Simulation summary

| compound | case | method | remark | result |
|---|---|---|---|---|
| CH3C(O)CHC(CH2)O* on Co/Si-terminated CoSi(100) with Si* preadsorbed at 15.4 nm⁻² | 1.17 nm² surface supercell | rev-vdW-DF2 | the surface itself rearranges; an adsorbed state may be short-lived | sum of net atomic Bader charges over the adsorbate -2.54 e; adsorbate-induced work function change -0.27 eV; wavenumber of the stiffest harmonic adsorbate mode 3045 cm⁻¹ |
| SiHOC(CH3)(CHC(CH3)(O)) on Mo(111) | - | rev-vdW-DF2 | - | sum of net atomic Bader charges over the adsorbate -1.59 e; work function change upon adsorption at one adsorbate per 1.2 nm² -0.28 eV; wavenumber of the stiffest harmonic adsorbate mode 3030 cm⁻¹ |
| Al(OiPr)3 adsorbed on α-cristobalite SiO2(101) with 4.9 single silanols per nm² | coverage 0.61 per nm², intact | r²SCAN+rVV10 | - | adsorbate charge state from Bader charge analysis (net charge, electron gain negative) 0.10 e; change in vacuum level on adsorption -0.17 eV |
| Ti(OiPr)4 adsorbed on a free monolayer of h-BN | non-dissociative adsorption, θ = 0.74 nm⁻² | r²SCAN+rVV10 | - | adsorbate charge state from Bader charge analysis (net charge, electron gain negative) -0.02 e; change in vacuum level on adsorption -0.51 eV |
| atomic Cl adsorbed on a-HfO2 with 6.7 OH nm⁻² | coverage of 0.84 × 10¹⁴ cm⁻² | r²SCAN+rVV10 | one small patch, and a learned potential made the glass | adsorbate charge state from Bader charge analysis (net charge, electron gain negative) -0.76 e; change in vacuum level on adsorption 0.90 eV; magnitude of the net Hirshfeld spin moment on the adsorbate 0.00 Bohr magnetons |
| adsorbed Sc(C2H4)Cl2 on Al/Sc-terminated Al3Sc(111) | - | rev-vdW-DF2 | - | sum of net atomic Bader charges over the adsorbate -1.19 e; work function change upon adsorption at one adsorbate per 1.16 nm² -0.11 eV; wavenumber of the stiffest harmonic adsorbate mode 2935 cm⁻¹ |
| WF6 adsorbate on (2×1)-reconstructed diamond(100) terminated by one H per surface dimer atom | non-dissociative adsorption, θ = 0.99 nm⁻² | r²SCAN+rVV10 | the gap nearly closes, so it's sensitive to the cell and method | adsorbate charge state from Bader charge analysis (net charge, electron gain negative) -0.13 e; change in vacuum level on adsorption 0.52 eV |
| RuCp2 on bare Co(0001) | non-dissociative adsorption, θ = 1.19 nm⁻² | r²SCAN+rVV10 | at best metastable, as a reacted form is lower in r2SCAN+rVV10 | adsorbate charge state from Bader charge analysis (net charge, electron gain negative) 0.01 e; work function shift upon adsorption -1.35 eV; magnitude of the net Hirshfeld spin moment on the adsorbate 0.05 Bohr magnetons |
| adsorbed N2H4 on bare W(110) | non-dissociative adsorption, θ = 0.88 nm⁻² | r²SCAN+rVV10 | - | adsorbate charge state from Bader charge analysis (net charge, electron gain negative) 0.07 e; work function shift upon adsorption -1.25 eV |
| adsorbed Br2 on clean anatase-TiO2(101) | non-dissociative adsorption, θ = 0.86 nm⁻² | r²SCAN+rVV10 | - | adsorbate charge state from Bader charge analysis (net charge, electron gain negative) 0.04 e; change in vacuum level on adsorption -0.27 eV |
| H2 on Ru(0001) in the presence of preadsorbed acac (1.9 ligands/nm²) | 1.59 nm² cell, acac: acetylacetonate | rev-vdW-DF2 | an adsorbed state may be short-lived | sum of net atomic Bader charges over the adsorbate -0.05 e; adsorbate-induced work function change 0.04 eV; wavenumber of the stiffest harmonic adsorbate mode 2267 cm⁻¹ |
| Ni(CH2CHCH2)/δ-Ni2Si(100) (Ni-terminated, axes b < a < c) | - | rev-vdW-DF2 | - | sum of net atomic Bader charges over the adsorbate -0.31 e; work function change upon adsorption at one adsorbate per 1.05 nm² -0.57 eV; wavenumber of the stiffest harmonic adsorbate mode 3106 cm⁻¹ |
| HfCp2Me2 adsorbed on Si(100)-(2×1), with one H on each dimer atom | non-dissociative adsorption, θ = 0.85 nm⁻² | r²SCAN+rVV10 | - | adsorbate charge state from Bader charge analysis (net charge, electron gain negative) -0.01 e; change in vacuum level on adsorption -0.13 eV |
| AlCl3 adsorbed on bare zinc-blende ZnS(110) | non-dissociative adsorption, θ = 0.82 nm⁻² | r²SCAN+rVV10 | - | adsorbate charge state from Bader charge analysis (net charge, electron gain negative) 0.07 e; change in vacuum level on adsorption 0.41 eV |
| HNEt2 adsorbed on bare monoclinic ZrO2(-111) | non-dissociative adsorption, θ = 0.75 nm⁻² | r²SCAN+rVV10 | - | adsorbate charge state from Bader charge analysis (net charge, electron gain negative) 0.07 e; change in vacuum level on adsorption -0.78 eV |
| CoCp(CO)2 adsorbed on Si-terminated CoSi2(111) precovered with 16.1 Si per nm² | 1.49 nm² cell | rev-vdW-DF2 | - | sum of net atomic Bader charges over the adsorbate -0.40 e; adsorbate-induced work function change -0.72 eV; wavenumber of the stiffest harmonic adsorbate mode 3160 cm⁻¹ |